Computed values

1. Si–Si bond rupture in aqueous medium with F⁻ as the etching species (silicon represented by the cluster SiH(SiH3)2–SiH3), +1 explicit H2O, [etchant] = 1 M, associative route: ωB97M-V/SMD//B3LYP-D4 (remark: this method missed its lab check; no saddle was found, so a constrained structure stands in for it; with so few waters the separated reactants lie too high, so the etchant seems too reactive) Gibbs energy of the first transition state relative to the separated reactants (Si-F forms, 25 °C) 20.2 kJ/mol
2. oxidation of the Ge–Si bond in GeH(SiH3)(OH)-SiH3 (a cluster model of SiGe) by aqueous H2O2 in the presence of HF, multi-step oxidation pathway, 3 extra explicit waters, 1 mol L⁻¹ pre-associated etchant: r2SCAN-D4/SMD//B3LYP-D4 (remark: this method missed its lab check) Gibbs energy of the reactant complex relative to the separated reactants (25 °C) 15.0 kJ/mol, Gibbs energy of the first transition state relative to the separated reactants (Si-F forms and 2 H transfers, 25 °C) 60.2 kJ/mol, Gibbs energy of the intermediate relative to the separated reactants (with the bond whole, 25 °C) 28.2 kJ/mol, Gibbs energy of the second transition state relative to the separated reactants (Ge-O forms, Si-O forms, Ge-Si breaks, O-O breaks and 2 H transfers, 25 °C) 46.5 kJ/mol, Gibbs energy of the product complex relative to the separated reactants (25 °C) -432.6 kJ/mol
3. cubic InP (F-43m), germanium incorporated on the phosphorus sublattice (Ge_P), total magnetic moment 1 μB for q = 0 and 0 μB for q = -1: r2SCAN meta-GGA (remark: this method missed its lab check) transition level above valence band (0/-1) 0.15 eV, transition level below conduction band (0/-1) 0.88 eV [experimental value: InP (F-43m): defect level above the valence band = 210 meV (for Ge, acceptor, P site); InP (zincblende, F-43m): defect level above the valence band = 210 meV (for Ge, acceptor)]
4. BBr2I + HI → BBrI2 + HBr (gas-phase protonolysis): transition-state theory with Eckart tunneling on PW6B95-D3(BJ)//ωB97X-D3(BJ) (remark: the same calculation in ωB97M-V missed its lab check on rates) log10 of the rate constant in cm³ molecule⁻¹ s⁻¹ (100 °C, high-pressure limit) -25.2, log10 of the rate constant in cm³ molecule⁻¹ s⁻¹ (200 °C, high-pressure limit) -22.7, log10 of the rate constant in cm³ molecule⁻¹ s⁻¹ (300 °C, high-pressure limit) -21.0, log10 of the rate constant in cm³ molecule⁻¹ s⁻¹ (400 °C, high-pressure limit) -19.8
5. Mn substituting for Si at the coincidence interface of Si-terminated CoSi2(111) with Ru(0001), one solute atom per 0.86 nm², matched at 7:13 surface cells, rotated by 5.2°, Ru strained by 2% and 2%: RPBE (remark: not checked against measurements; an idealized interface, with no sites tried inside the Ru) segregation energy from a substitutional site in bulk CoSi2 (negative if bound) (most stable site) -0.08 eV
6. tetragonal Al2Cu (I4/mcm), F atoms randomly occupying interstitial sites, c = 6.2/100 per lattice site: DFT (PBEsol) root-mean-square displacement of the atoms from their lattice sites 0.18 Å, largest principal strain against the perfect crystal at equal volume (in any cell, uncertain by up to 2 points) 2.6 %, mean number of Al neighbors of an interstitial 2
7. Ir(CH2CHCH2)(CO)3* dissociation into Ir(CH2CHCH2)(CO)2* and CO* on O-precovered Ir(111) (7.4 O/nm²), 1.61 nm² of surface per periodic cell: r2SCAN+rVV10//rev-vdW-DF2 (remark: the same calculation in rev-vdW-DF2 missed its lab check on clean surfaces' barriers) energy of the transition state relative to the gas-phase reactant -3.15 eV
8. Ti5Si3 (P63/mcm), Ga on Ti's site, the lowest of the inequivalent sites: r2SCAN meta-GGA (remark: not checked against measurements) solution energy (against bulk Ga and bulk Ti) 1.82 eV
9. tetragonal (P42/nmc) HfO2 with Al on 6.25% of the cation sites and Nb on 6.25% of the cation sites, clamped to the polar phase's (001) plane at 0% biaxial strain, in its own lowest orientation, one quasi-random Hf28Al2Nb2O64 cell: r2SCAN+rVV10 (remark: the tetragonal cell is distorted, and is tetragonal only on average) mean in-plane stress (positive if tensile) -1.6 GPa
10. reaction SiCH3* + H* → CH4* + Si* on Mo/Si-terminated tetragonal MoSi2(110): rev-vdW-DF2 C-Si distance in the transition state (breaking bond) 2.27 Å, C-H distance in the transition state (forming bond) 1.51 Å, magnitude of the transition state's imaginary frequency (rigid slab) 1385 cm-1, net Bader charge on the adsorbate in the transition state -0.04 e, zero-point correction to the forward barrier -0.05 eV
11. gas-phase oxidative addition of SiH2Cl2 to Mo(CH2CHCHCH2)2 to form Mo(CH2CHCHCH2)2(SiH2Cl)Cl: ωB97X-D3(BJ) Hirshfeld charge on the Mo in the product 0.48 e
12. surface-bound CH3Cl on aluminum-terminated Ni2Al3(10-11): RPBE//rev-vdW-DF2 (remark: the same calculation in rev-vdW-DF2 missed its lab check) adsorption energy (negative if bound) -0.03 eV, formation energy (against CH4(g), HCl(g) and H2(g)) 0.91 eV
13. H2 on the fully Si–CH3 terminated Si(111) surface, undissociated, 0.87 molecules/nm²: r2SCAN+rVV10 (remark: not checked against measurements) adsorption energy (negative if bound) -0.03 eV
14. reaction Co(iPr-amd)2* → Co(iPr-amd)* + iPr-amd* on Co/Si-terminated CoSi2(110), iPr-amd: N,N'-diisopropylacetamidinate: rev-vdW-DF2 (remark: the surface itself rearranges; DFT didn't follow the whole path; further bonds break past the saddle) Co-N distance in the transition state (breaking bond) 3.02 Å, magnitude of the transition state's imaginary frequency (rigid slab) 8 cm-1, net Bader charge on the adsorbate in the transition state -0.81 e, zero-point correction to the forward barrier -0.04 eV
15. P adsorbed on Nb(110), most favorable site, 1.6 P atoms nm⁻²: RPBE on rescaled rev-vdW-DF2 geometries (remark: the same calculation in rev-vdW-DF2 missed its lab check on pure metals) adsorption energy (P taken from gaseous PH3 minus 3/2 H2, negative if exothermic) -1.90 eV
16. SiH2Cl adsorbed on Si-terminated C54-TiSi2(111) precovered with 1.7 C6H6 per nm², 1.82 nm² cell: RPBE//rev-vdW-DF2 (remark: the same calculation in rev-vdW-DF2 missed its lab check on clean surfaces) formation energy (against SiH4(g), HCl(g) and H2(g)) -0.75 eV
17. Ru_Al at the CSL interface between NiAl(110) and wurtzite AlN(000-1) with N termination of the AlN, 1 solute per 0.93 nm², 8:11 surface unit cell match, twist angle 12.4°, AlN strain 3.7% and -2.7%: r2SCAN meta-GGA (remark: not checked against measurements; an idealized interface, with no sites tried inside the AlN) segregation energy from a substitutional site in bulk NiAl (negative if bound) (most stable site) -0.75 eV
18. growth of solid Ni2Si from vapor-phase reactants (2 Ni(PF3)4 + 4 SiHCl3 → Ni2Si + 3 SiCl4↑ + 8 PF3↑ + 2 H2↑): ωB97M-V with measured sublimation enthalpies and rev-vdW-DF2's formation energy of the solid (remark: this method missed its lab check) reaction enthalpy at 298 K 0.38 eV
19. gas-phase ion-pair formation e⁻ + Mg(tBu)2 → Mg(tBu)⁻ + tBu⁺ + e⁻: B2GP-PLYP-D3(BJ)//ωB97X-D3(BJ) (remark: not checked against measurements) thermochemical threshold energy at 0 K 7.70 eV
20. wurtzite GaN, germanium–calcium defect pair (Ge_Ga–Ca_Ga), charge +1, spin 1/2, about C1 symmetry, nucleus: Ga with 4 N at 1.92 to 1.96 Å, 1.96 Å from the atom with the most spin, the higher in isotropic coupling's size of 2 such: r2SCAN on HSE06 geometries (remark: the isotropic part lacks core polarization; in a test radical the isotropic part was over 25% off the all-electron value) isotropic ⁶⁹Ga hyperfine coupling a -90.3 MHz, axial ⁶⁹Ga hyperfine coupling b (A∥ = a + 2b) 2.11 MHz
21. (2×1) Ge(001) with Cl termination everywhere else, band of the antisymmetric deformation of SiH3 bonded to Ge (2 modes per cell) at the reacting site after the step SiH4(g) → SiH3* + H* (at the two atoms of one dimer (bare Ge and bare Ge)), cell covering 2.6 square nanometres: r2SCAN+rVV10 (remark: the product may have lower forms) harmonic wavenumber of the band's lowest mode 928 cm-1, harmonic wavenumber of the band's highest mode 934 cm-1
22. α-cristobalite SiO2(101) surface with 4.9 single silanol groups per nm², band of the Si-O stretch of OH bonded to Si (the lower in wavenumber of 2 such; one mode per cell) at the reacting site after the step O-Ru(EtCp)* + N2H4 → O-Ru(NHNH2)* + EtCpH (earlier: Ru(EtCp)(dmpd) binds at O-H and loses dmpd as Hdmpd; dmpd = 2,4-dimethylpentadienyl), cell covering 1.6 square nanometres: r2SCAN+rVV10 (remark: not checked against measurements; the product may have lower forms) infrared intensity (per cell, field normal to the surface) 43 km/mol
23. m-HfO2, oxygen–hydrogen defect pair (O_i–H_i), μ_tot(q = +2) = 1 μB, μ_tot(q = +1) = 0 μB, q = +1 in a metastable atomic configuration: HSE06 + one-dimensional multiphonon theory (remark: the pair isn't bound at some charges; one vibration describes it poorly; one charge is only metastable; the host also self-traps holes; from an extrapolated curve; such values missed their lab check badly, and real capture can be far faster) direct multiphonon capture cross-section at 300 K (hole capture at charge +1) 1.9e-18 cm², direct multiphonon capture cross-section at 150 K (hole capture at charge +1) 4.6e-20 cm², direct multiphonon capture cross-section at 450 K (hole capture at charge +1) 1.1e-17 cm², direct multiphonon capture coefficient at 300 K (hole capture at charge +1) 1.2e-11 cm³/s, activation energy of the capture cross-section near 300 K (hole capture at charge +1) 0.12 eV
24. vacancy-compensated Sc-doped Pca2₁ Hf0.75Zr0.25O2, Sc on 12.5% of cation sites and vacancies on 3.12% of O sites, σ = 0, single SQS configuration, Hf21Zr7Sc4O62: HSE06 hybrid DFT (remark: not checked against measurements) mean optical permittivity 4.40
25. 4H-SiC, oxygen–beryllium defect pair (O_i–Be_Si), 4H polytype, charge 0, Cs symmetry, local vibrational mode: the 2nd highest of 2: r2SCAN meta-GGA (remark: may lie within the host's longitudinal optical band) share of the mode's kinetic energy (on the defect's Be) 0.37, share of the mode's kinetic energy (on a C 1.71 Å from the defect's Be, the higher in share of 2 such) 0.21, share of the mode's kinetic energy (on a C 1.71 Å from the defect's Be, the lower in share of 2 such) 0.16, angle of the motion from the c axis (for the defect's Be) 58 degrees
26. tetragonal (P42/nmc) HfO2 with Y on 12.5% of the cation sites and compensating vacancies on 3.12% of the O sites, with the dopants filling adjacent cation planes in turn, normal to the polar phase's b axis, stress-free, Hf28Y4O62 cell: r2SCAN+rVV10 (remark: the tetragonal cell is distorted, and is tetragonal only on average) mean Bader charge of Y 2.25 e, mean Bader charge of Hf 2.73 e, mean Bader charge of O -1.38 e
27. decomposition of H2O* into OH* and H* over Rh(211) with MeCp preadsorbed at 1.7 × 10¹⁴ cm⁻², 1.78 nm² of surface per periodic cell: harmonic transition-state theory on RPBE//rev-vdW-DF2 (remark: the layer has a lower arrangement that the search missed; counts from the reactant's rearranged layer) log10 of the backward rate constant in s⁻¹ (300 °C, per site at unit coverages) 0.2
28. hexagonal MoP (P-6m2), freestanding 1.13-nm-thick (11-20)-oriented thin film, slab of 7 atomic layers, ordered F adlayer (5.6 atoms/nm²) on the top surface, 300 K, transport along [0001]: r2SCAN meta-GGA (remark: not checked against measurements; magnetic here, unlike the bulk, perhaps spuriously; functionals differ widely on its moments) ballistic conductance per width (Fermi level shifted by -0.2 eV) 8.08 G₀/nm, ballistic conductance per width (Fermi level shifted by -0.1 eV) 7.43 G₀/nm, ballistic conductance per width (Fermi level shifted by +0.1 eV) 7.46 G₀/nm, ballistic conductance per width (Fermi level shifted by +0.2 eV) 8.01 G₀/nm
29. indium zinc oxide (amorphous, 2 In per 1 Zn), O atom (of a hydroxyl; neighbours In at 2.22 Å (which has 6 O), In at 2.25 Å (6 O), In at 2.37 Å (6 O); H at 0.983 Å; 0.98 Å from the defect) at interstitial H (charge +1; as a hydroxyl; nearest metals In at 2.7 Å, In at 2.8 Å, Zn at 2.8 Å, In at 2.9 Å and In at 3.1 Å): LAK ΔSCF on r2SCAN geometries (remark: a learned potential made the glass; without the cell's charged background, about 0.2 eV higher per unit of positive charge) core-level O 1s binding-energy shift (relative to its element's mean in the defect-free film) 1.58 eV
30. a-In–Ga–Zn–O with cation ratio In:Ga:Zn = 1:4:1, O atom (bonded to 3 Ga; 2.84 Å from the defect) at interstitial H (charge +1; as a hydroxyl; nearest metals Ga at 2.4 Å, Zn at 2.5 Å, In at 2.6 Å, In at 2.8 Å and Zn at 3.4 Å): HSE06 on r2SCAN geometries (remark: such values missed their lab check; a learned potential made the glass) quadrupole coupling C_Q of ¹⁷O 5.77 MHz
31. additional Cl atom in a-Ru72B28, in one cell, at the highest saddle of the easiest endless path, with nearby atoms B 1.82, Ru 2.24, Ru 2.25, Ru 2.30, Ru 2.51, Ru 2.76, Ru 2.79, Ru 2.87 Å away: r2SCAN meta-GGA (remark: a learned potential made the glass) Bader charge of Cl -0.80 e, rough partial volume of Cl 15.4 Å³, largest displacement of a host atom (one of B) 1.15 Å
32. cubic diamond (C), tin-vacancy complex (Va_C–Sn_C), charge 0, spin 1, about D3d symmetry, nucleus: C with 4 C at 1.51 to 1.55 Å, 1.51 Å from the atom with the most spin, mean of 6 alike: DD-PBE0 on HSE06 geometries isotropic ¹³C hyperfine coupling a -4.45 MHz, axial ¹³C hyperfine coupling b (A∥ = a + 2b) 0.44 MHz, net spin on the atom (in its Voronoi cell) 0.000 electrons